Simulation summary

crystal & symmetry & functional & direction-averaged optical dielectric constant & isotropically averaged refractive index n(λ → ∞) \\
\hline
Au3AsS3 & R3c, no. 161 & GGA-PBEsol & 12.01 & 3.465 \\
Al2GaInO6 & Cm, no. 8 & GGA-PBE & 3.678 & 1.918 \\